Relaxed structures from a DFT study of V on Al's site at the threading edge (a-type) dislocation in AlN (P63mc)

They can include metastable forms and reference structures, such as a clean host or a free molecule. Learned potentials proposed many of the starting structures, and made any amorphous part.

The defect in the dipole's cell (Al339N340V, net moment 2 μB), relaxed in r2SCAN:
680
Lattice="26.4386 0 -0.0002 1.6211 26.9622 -0.0001 0 0 9.9566" pbc="T T T"
Al 20.325 21.9 0.004
N 8.98 9.06 1.822
N 22.188 16.237 1.842
N 20.888 19.096 1.821
N 23.488 19.087 1.825
N 18.921 0.202 1.9
N 22.189 0.176 1.899
N 15.622 0.345 1.901
N 25.485 0.267 1.899
N 2.371 0.425 1.898
N 12.299 0.54 1.901
N 5.698 0.59 1.899
N 8.997 0.65 1.901
N 20.57 2.831 1.895
N 23.809 2.845 1.895
N 0.643 2.943 1.897
N 17.325 2.902 1.897
N 3.96 3.106 1.898
N 14.034 3.06 1.899
N 7.324 3.303 1.902
N 10.681 3.279 1.902
N 19.007 5.521 1.893
N 22.189 5.488 1.891
N 25.38 5.533 1.893
N 15.804 5.634 1.898
N 2.168 5.657 1.898
N 12.529 5.841 1.906
N 5.464 5.872 1.906
N 8.983 6.245 1.932
N 20.658 8.191 1.882
N 23.725 8.192 1.882
N 17.613 8.284 1.883
N 26.777 8.29 1.883
N 3.334 8.479 1.88
N 14.625 8.462 1.881
N 11.75 8.735 1.858
N 6.204 8.765 1.856
N 22.19 10.886 1.873
N 19.208 10.954 1.875
N 25.175 10.954 1.874
N 1.68 11.143 1.877
N 16.269 11.139 1.878
N 4.584 11.389 1.872
N 13.367 11.373 1.873
N 7.482 11.627 1.858
N 10.476 11.62 1.859
N 20.715 13.609 1.863
N 23.664 13.605 1.863
N 17.804 13.814 1.874
N 26.578 13.808 1.873
N 3.049 14.045 1.876
N 14.896 14.042 1.877
N 5.98 14.248 1.871
N 11.971 14.244 1.872
N 8.978 14.315 1.87
N 19.325 16.468 1.865
N 25.052 16.454 1.864
N 1.509 16.706 1.876
N 16.43 16.716 1.877
N 4.458 16.893 1.877
N 13.486 16.897 1.878
N 7.463 16.989 1.877
N 10.487 16.991 1.877
N 18.068 19.374 1.877
N 26.302 19.354 1.875
N 2.839 19.523 1.881
N 15.097 19.541 1.882
N 5.891 19.635 1.883
N 12.054 19.646 1.883
N 8.975 19.678 1.883
N 24.032 21.848 1.888
N 20.311 21.868 1.889
N 17.012 22.09 1.899
N 27.342 22.052 1.898
N 4.161 22.213 1.893
N 13.775 22.247 1.894
N 7.377 22.306 1.891
N 10.574 22.32 1.892
N 22.171 24.452 1.906
N 18.835 24.594 1.904
N 25.508 24.551 1.903
N 2.405 24.722 1.898
N 15.511 24.792 1.899
N 5.709 24.877 1.896
N 12.232 24.93 1.897
N 8.977 24.958 1.896
V 22.176 20.732 2.195
Al 18.936 2.011 2.475
Al 22.189 1.984 2.475
Al 15.653 2.15 2.476
Al 25.462 2.066 2.476
Al 2.331 2.219 2.476
Al 12.327 2.349 2.477
Al 5.67 2.395 2.476
Al 8.999 2.467 2.476
Al 20.59 4.63 2.477
Al 23.793 4.643 2.477
Al 0.58 4.737 2.478
Al 17.382 4.702 2.478
Al 3.855 4.895 2.48
Al 14.131 4.856 2.48
Al 7.224 5.1 2.497
Al 10.79 5.072 2.503
Al 19.105 7.318 2.48
Al 22.191 7.283 2.479
Al 25.282 7.328 2.48
Al 1.909 7.449 2.482
Al 16.05 7.429 2.482
Al 4.901 7.638 2.484
Al 13.061 7.613 2.485
Al 7.716 7.942 2.493
Al 10.228 7.917 2.49
Al 20.681 9.98 2.478
Al 23.701 9.982 2.477
Al 17.684 10.079 2.479
Al 26.703 10.085 2.479
Al 3.215 10.277 2.478
Al 14.738 10.264 2.478
Al 6.113 10.539 2.474
Al 11.838 10.516 2.474
Al 8.977 10.76 2.472
Al 19.208 12.737 2.475
Al 22.189 12.663 2.473
Al 25.172 12.736 2.475
Al 1.663 12.94 2.475
Al 16.283 12.938 2.476
Al 4.575 13.176 2.475
Al 13.373 13.165 2.475
Al 7.494 13.379 2.477
Al 10.458 13.373 2.477
Al 20.701 15.372 2.469
Al 23.672 15.367 2.469
Al 17.807 15.607 2.474
Al 26.571 15.598 2.473
Al 3.039 15.838 2.476
Al 14.904 15.838 2.476
Al 5.984 16.022 2.478
Al 11.963 16.02 2.478
Al 8.975 16.086 2.478
Al 22.185 17.971 2.457
Al 24.964 18.234 2.468
Al 19.408 18.253 2.469
Al 1.405 18.499 2.475
Al 16.529 18.512 2.476
Al 4.395 18.677 2.476
Al 13.547 18.683 2.477
Al 7.443 18.771 2.476
Al 10.506 18.773 2.476
Al 18.592 21.118 2.461
Al 25.755 21.091 2.459
Al 2.585 21.296 2.469
Al 15.341 21.318 2.47
Al 5.795 21.418 2.472
Al 12.151 21.43 2.473
Al 8.977 21.463 2.474
Al 23.87 23.638 2.468
Al 20.467 23.658 2.469
Al 27.222 23.836 2.471
Al 17.124 23.88 2.472
Al 4.093 23.998 2.473
Al 13.839 24.038 2.474
Al 7.359 24.096 2.474
Al 10.596 24.111 2.474
Al 22.171 26.283 2.471
Al 18.867 26.402 2.474
Al 25.475 26.354 2.474
Al 2.362 26.514 2.475
Al 15.545 26.594 2.474
Al 5.685 26.672 2.474
Al 12.248 26.733 2.474
Al 8.978 26.759 2.474
N 7.686 7.847 4.344
N 10.26 7.83 4.344
N 8.976 10.73 4.33
N 20.689 15.344 4.344
N 23.683 15.339 4.344
N 22.184 17.913 4.312
N 19.417 18.23 4.348
N 24.957 18.207 4.345
N 18.934 2.031 4.387
N 22.191 2.004 4.386
N 25.463 2.09 4.385
N 2.332 2.248 4.387
N 15.65 2.172 4.388
N 5.673 2.423 4.391
N 12.322 2.375 4.392
N 8.998 2.491 4.392
N 20.592 4.642 4.381
N 17.386 4.714 4.383
N 23.793 4.657 4.38
N 0.576 4.753 4.382
N 3.849 4.916 4.387
N 14.134 4.873 4.388
N 7.235 5.129 4.395
N 10.769 5.106 4.394
N 19.11 7.315 4.372
N 22.192 7.284 4.372
N 25.278 7.328 4.371
N 1.894 7.44 4.37
N 16.064 7.419 4.371
N 4.869 7.612 4.364
N 13.092 7.586 4.365
N 20.678 9.97 4.365
N 23.703 9.973 4.365
N 17.678 10.063 4.367
N 26.708 10.07 4.366
N 14.733 10.242 4.367
N 3.219 10.257 4.366
N 6.117 10.509 4.355
N 11.834 10.487 4.357
N 22.188 12.647 4.357
N 19.195 12.717 4.36
N 25.185 12.716 4.359
N 1.678 12.919 4.365
N 16.269 12.916 4.366
N 13.359 13.143 4.364
N 4.588 13.155 4.363
N 7.501 13.359 4.353
N 10.45 13.352 4.354
N 17.798 15.586 4.361
N 26.581 15.577 4.36
N 3.048 15.819 4.366
N 14.895 15.818 4.367
N 5.991 16.009 4.364
N 11.956 16.006 4.365
N 8.975 16.075 4.363
N 1.396 18.485 4.368
N 16.538 18.496 4.369
N 4.391 18.672 4.372
N 13.551 18.675 4.373
N 7.442 18.769 4.372
N 10.507 18.77 4.372
N 18.632 21.12 4.402
N 25.713 21.095 4.403
N 2.568 21.307 4.388
N 15.358 21.325 4.388
N 5.789 21.429 4.382
N 12.157 21.438 4.382
N 8.978 21.473 4.38
N 20.485 23.679 4.393
N 23.848 23.658 4.392
N 17.128 23.902 4.389
N 27.215 23.861 4.388
N 4.091 24.023 4.386
N 7.36 24.117 4.384
N 10.597 24.129 4.384
N 13.84 24.057 4.386
N 22.17 26.309 4.39
N 18.866 26.422 4.391
N 25.474 26.375 4.39
N 2.364 26.543 4.387
N 15.541 26.619 4.39
N 5.688 26.701 4.388
N 8.979 26.783 4.388
N 12.246 26.755 4.388
N 22.175 20.736 4.504
Al 12.54 5.848 4.941
Al 5.449 5.881 4.939
Al 8.978 6.302 4.863
Al 8.979 9.001 4.942
Al 18.918 0.228 4.963
Al 22.191 0.202 4.963
Al 25.487 0.294 4.964
Al 15.618 0.37 4.963
Al 2.373 0.455 4.964
Al 5.699 0.615 4.962
Al 12.295 0.564 4.962
Al 8.997 0.671 4.961
Al 20.57 2.85 4.963
Al 17.325 2.923 4.962
Al 23.81 2.867 4.963
Al 0.643 2.968 4.962
Al 3.959 3.132 4.96
Al 14.033 3.083 4.96
Al 7.324 3.328 4.954
Al 10.679 3.307 4.954
Al 19.012 5.531 4.962
Al 22.19 5.499 4.962
Al 25.377 5.545 4.961
Al 15.814 5.643 4.957
Al 2.157 5.669 4.957
Al 20.659 8.188 4.965
Al 23.724 8.191 4.964
Al 17.616 8.276 4.965
Al 26.774 8.285 4.965
Al 14.631 8.446 4.965
Al 3.327 8.464 4.965
Al 6.208 8.728 4.956
Al 11.747 8.7 4.956
Al 19.201 10.941 4.966
Al 22.19 10.876 4.965
Al 25.182 10.941 4.966
Al 1.689 11.126 4.965
Al 16.259 11.12 4.965
Al 13.355 11.35 4.964
Al 4.595 11.365 4.963
Al 7.493 11.598 4.962
Al 10.464 11.59 4.962
Al 20.707 13.59 4.964
Al 23.671 13.587 4.964
Al 17.792 13.794 4.964
Al 26.59 13.788 4.963
Al 3.063 14.023 4.965
Al 14.881 14.02 4.965
Al 5.993 14.228 4.965
Al 11.958 14.223 4.966
Al 8.977 14.299 4.964
Al 22.187 16.208 4.955
Al 19.327 16.446 4.96
Al 25.051 16.43 4.96
Al 1.513 16.686 4.967
Al 16.426 16.695 4.967
Al 4.463 16.878 4.968
Al 13.481 16.88 4.969
Al 7.465 16.98 4.968
Al 10.485 16.98 4.968
Al 23.443 19.042 4.979
Al 20.94 19.062 4.978
Al 18.102 19.348 4.973
Al 26.267 19.327 4.973
Al 2.822 19.514 4.972
Al 15.113 19.53 4.972
Al 5.885 19.634 4.97
Al 12.06 19.642 4.97
Al 8.975 19.678 4.969
Al 20.397 21.881 4.999
Al 23.933 21.86 4.994
Al 17.031 22.106 4.972
Al 27.321 22.071 4.972
Al 4.154 22.228 4.968
Al 7.375 22.32 4.967
Al 10.576 22.331 4.966
Al 13.782 22.259 4.968
Al 22.17 24.492 4.964
Al 18.836 24.611 4.967
Al 25.505 24.568 4.966
Al 2.404 24.748 4.966
Al 15.51 24.814 4.965
Al 5.71 24.9 4.965
Al 12.231 24.948 4.964
Al 8.978 24.977 4.964
N 11.75 8.735 6.837
N 6.204 8.765 6.834
N 8.98 9.06 6.8
N 4.584 11.389 6.85
N 7.482 11.627 6.836
N 10.476 11.62 6.837
N 20.715 13.608 6.841
N 23.664 13.604 6.841
N 5.98 14.248 6.85
N 8.978 14.315 6.848
N 22.188 16.229 6.812
N 19.329 16.471 6.842
N 25.049 16.454 6.841
N 20.901 19.132 6.84
N 23.479 19.118 6.837
N 18.921 0.205 6.878
N 22.189 0.178 6.877
N 15.623 0.343 6.879
N 25.484 0.265 6.877
N 2.371 0.424 6.876
N 12.299 0.539 6.879
N 5.698 0.59 6.878
N 8.998 0.65 6.88
N 20.57 2.832 6.873
N 23.809 2.845 6.873
N 0.642 2.942 6.875
N 17.325 2.903 6.875
N 3.96 3.105 6.877
N 14.035 3.06 6.878
N 7.324 3.303 6.88
N 10.681 3.279 6.88
N 19.007 5.521 6.871
N 22.189 5.488 6.869
N 25.381 5.533 6.871
N 15.804 5.634 6.876
N 2.168 5.657 6.876
N 12.529 5.841 6.884
N 5.464 5.872 6.884
N 8.983 6.245 6.91
N 20.658 8.19 6.861
N 23.725 8.192 6.861
N 17.613 8.284 6.861
N 26.777 8.29 6.861
N 3.334 8.479 6.858
N 14.625 8.462 6.859
N 22.19 10.886 6.851
N 19.208 10.954 6.853
N 25.175 10.953 6.852
N 1.679 11.144 6.855
N 16.269 11.14 6.856
N 13.367 11.374 6.851
N 17.805 13.815 6.852
N 26.577 13.809 6.851
N 3.049 14.045 6.854
N 14.896 14.042 6.855
N 11.971 14.244 6.85
N 1.508 16.707 6.855
N 16.431 16.717 6.856
N 4.458 16.893 6.856
N 13.487 16.897 6.856
N 7.463 16.989 6.855
N 10.487 16.991 6.855
N 18.069 19.372 6.852
N 26.301 19.351 6.85
N 2.837 19.523 6.859
N 15.099 19.541 6.86
N 5.89 19.635 6.861
N 12.055 19.645 6.861
N 8.975 19.678 6.861
N 23.941 21.836 6.897
N 20.394 21.856 6.898
N 17.025 22.089 6.878
N 27.328 22.051 6.876
N 4.157 22.212 6.871
N 13.778 22.247 6.872
N 7.376 22.306 6.87
N 10.574 22.32 6.87
N 22.17 24.469 6.882
N 25.5 24.543 6.881
N 18.842 24.588 6.882
N 2.403 24.72 6.876
N 15.514 24.791 6.878
N 5.708 24.876 6.874
N 12.233 24.929 6.876
N 8.977 24.958 6.875
Al 22.189 20.661 7.324
Al 20.701 15.371 7.448
Al 23.672 15.365 7.448
Al 22.186 17.958 7.42
Al 24.96 18.236 7.44
Al 19.413 18.257 7.44
Al 18.617 21.112 7.424
Al 25.732 21.084 7.423
Al 2.579 21.295 7.445
Al 15.348 21.317 7.446
Al 23.85 23.638 7.444
Al 20.485 23.658 7.444
Al 27.216 23.834 7.45
Al 17.129 23.879 7.45
Al 18.935 2.013 7.453
Al 22.19 1.985 7.453
Al 15.653 2.149 7.454
Al 25.462 2.065 7.454
Al 2.331 2.219 7.455
Al 12.328 2.349 7.455
Al 5.67 2.395 7.455
Al 8.999 2.467 7.454
Al 20.59 4.63 7.455
Al 23.793 4.643 7.455
Al 0.58 4.736 7.456
Al 17.382 4.702 7.456
Al 3.855 4.895 7.459
Al 14.131 4.856 7.458
Al 7.224 5.1 7.476
Al 10.79 5.072 7.481
Al 19.105 7.318 7.458
Al 22.191 7.283 7.457
Al 25.283 7.328 7.458
Al 1.909 7.449 7.461
Al 16.05 7.429 7.461
Al 4.901 7.638 7.463
Al 13.061 7.613 7.463
Al 7.716 7.942 7.471
Al 10.228 7.917 7.468
Al 20.681 9.98 7.456
Al 23.701 9.982 7.456
Al 17.684 10.079 7.457
Al 26.703 10.085 7.457
Al 3.214 10.277 7.456
Al 14.738 10.264 7.456
Al 6.113 10.539 7.453
Al 11.838 10.516 7.452
Al 8.977 10.76 7.451
Al 19.208 12.737 7.453
Al 22.189 12.662 7.451
Al 25.173 12.735 7.453
Al 1.663 12.94 7.454
Al 16.283 12.939 7.454
Al 4.575 13.176 7.454
Al 13.373 13.165 7.454
Al 7.494 13.379 7.456
Al 10.458 13.373 7.456
Al 17.81 15.608 7.451
Al 26.57 15.599 7.451
Al 3.038 15.838 7.454
Al 14.905 15.838 7.454
Al 5.984 16.023 7.456
Al 11.964 16.02 7.456
Al 8.975 16.086 7.456
Al 1.403 18.5 7.454
Al 16.531 18.513 7.455
Al 4.394 18.678 7.454
Al 13.548 18.683 7.455
Al 7.443 18.771 7.454
Al 10.506 18.773 7.455
Al 5.793 21.417 7.45
Al 12.153 21.43 7.451
Al 8.977 21.463 7.452
Al 4.091 23.998 7.451
Al 13.84 24.038 7.452
Al 7.359 24.096 7.452
Al 10.597 24.111 7.452
Al 22.171 26.289 7.451
Al 18.869 26.399 7.45
Al 25.472 26.351 7.45
Al 2.361 26.512 7.453
Al 15.546 26.593 7.452
Al 5.685 26.672 7.452
Al 12.249 26.732 7.452
Al 8.978 26.759 7.452
N 25.278 7.327 9.35
N 1.894 7.44 9.348
N 16.064 7.418 9.349
N 4.869 7.612 9.342
N 13.091 7.586 9.343
N 7.686 7.847 9.322
N 10.26 7.83 9.323
N 20.678 9.97 9.344
N 23.703 9.972 9.343
N 17.678 10.062 9.345
N 26.709 10.07 9.344
N 14.732 10.242 9.345
N 3.22 10.257 9.344
N 6.117 10.509 9.333
N 11.834 10.487 9.335
N 8.976 10.73 9.309
N 22.188 12.646 9.335
N 19.194 12.716 9.338
N 25.186 12.715 9.337
N 1.678 12.918 9.343
N 16.268 12.915 9.344
N 13.359 13.143 9.342
N 4.589 13.154 9.341
N 7.501 13.359 9.332
N 10.45 13.352 9.332
N 20.689 15.341 9.324
N 23.684 15.336 9.324
N 17.796 15.583 9.338
N 26.583 15.574 9.337
N 3.049 15.819 9.345
N 14.894 15.818 9.345
N 5.991 16.009 9.342
N 11.956 16.005 9.343
N 8.975 16.075 9.341
N 22.185 17.895 9.272
N 19.403 18.219 9.317
N 24.969 18.198 9.316
N 1.398 18.485 9.348
N 16.535 18.496 9.349
N 18.934 2.031 9.365
N 22.191 2.004 9.364
N 25.464 2.091 9.363
N 2.332 2.248 9.365
N 15.65 2.173 9.366
N 5.673 2.423 9.37
N 12.321 2.375 9.37
N 8.998 2.491 9.371
N 20.592 4.642 9.359
N 17.386 4.715 9.361
N 23.793 4.657 9.359
N 0.577 4.754 9.36
N 3.85 4.916 9.365
N 14.134 4.874 9.366
N 7.235 5.129 9.373
N 10.769 5.106 9.373
N 19.11 7.315 9.35
N 22.192 7.284 9.35
N 4.392 18.672 9.351
N 13.549 18.675 9.351
N 7.443 18.769 9.35
N 10.507 18.77 9.35
N 18.617 21.117 9.364
N 25.727 21.091 9.363
N 2.571 21.307 9.364
N 15.355 21.325 9.364
N 5.79 21.429 9.36
N 12.156 21.438 9.36
N 8.978 21.473 9.358
N 20.479 23.688 9.37
N 23.853 23.666 9.37
N 17.127 23.902 9.368
N 27.216 23.861 9.367
N 4.092 24.023 9.364
N 7.36 24.117 9.363
N 10.597 24.129 9.363
N 13.84 24.058 9.365
N 22.17 26.307 9.371
N 18.864 26.425 9.368
N 25.475 26.378 9.366
N 2.364 26.544 9.365
N 15.541 26.62 9.368
N 5.688 26.701 9.366
N 8.979 26.783 9.366
N 12.246 26.756 9.367
N 22.19 20.713 9.466
Al 8.978 6.302 9.841
Al 18.918 0.228 9.942
Al 22.191 0.202 9.942
Al 25.488 0.296 9.941
Al 15.617 0.372 9.941
Al 2.374 0.456 9.942
Al 5.7 0.615 9.94
Al 12.295 0.564 9.94
Al 8.996 0.671 9.939
Al 20.57 2.85 9.941
Al 17.325 2.923 9.941
Al 23.81 2.867 9.941
Al 0.643 2.968 9.94
Al 3.959 3.132 9.938
Al 14.033 3.084 9.938
Al 7.324 3.329 9.932
Al 10.679 3.307 9.932
Al 19.012 5.531 9.94
Al 22.19 5.498 9.94
Al 25.377 5.545 9.939
Al 15.814 5.643 9.936
Al 2.157 5.669 9.935
Al 12.54 5.848 9.919
Al 5.449 5.881 9.918
Al 20.659 8.188 9.943
Al 23.724 8.191 9.943
Al 17.616 8.276 9.944
Al 26.774 8.285 9.943
Al 14.631 8.445 9.943
Al 3.327 8.464 9.943
Al 6.208 8.728 9.934
Al 11.747 8.7 9.935
Al 8.979 9.001 9.921
Al 19.201 10.94 9.944
Al 22.19 10.875 9.944
Al 25.182 10.94 9.944
Al 1.689 11.125 9.943
Al 16.259 11.12 9.943
Al 13.354 11.35 9.942
Al 4.596 11.365 9.942
Al 7.493 11.598 9.94
Al 10.464 11.59 9.94
Al 20.707 13.588 9.943
Al 23.671 13.584 9.943
Al 17.791 13.792 9.942
Al 26.591 13.787 9.942
Al 3.064 14.023 9.943
Al 14.881 14.019 9.943
Al 5.993 14.228 9.944
Al 11.957 14.223 9.944
Al 8.977 14.299 9.942
Al 22.187 16.201 9.939
Al 19.323 16.44 9.939
Al 25.054 16.425 9.94
Al 1.514 16.686 9.944
Al 16.425 16.694 9.944
Al 4.464 16.878 9.947
Al 13.48 16.88 9.947
Al 7.465 16.98 9.946
Al 10.485 16.98 9.946
Al 20.932 19.028 9.934
Al 23.449 19.013 9.939
Al 5.886 19.634 9.948
Al 12.059 19.642 9.948
Al 8.975 19.678 9.947
Al 17.022 22.106 9.947
Al 27.329 22.071 9.947
Al 4.155 22.229 9.946
Al 7.376 22.32 9.945
Al 10.575 22.331 9.945
Al 13.78 22.259 9.945
Al 22.17 24.488 9.945
Al 18.831 24.619 9.945
Al 25.508 24.575 9.945
Al 2.406 24.749 9.944
Al 15.509 24.815 9.944
Al 5.71 24.901 9.943
Al 12.231 24.949 9.943
Al 8.978 24.978 9.943
Al 18.099 19.345 9.952
Al 26.269 19.325 9.951
Al 2.824 19.515 9.95
Al 15.111 19.53 9.95
Al 23.999 21.873 9.955
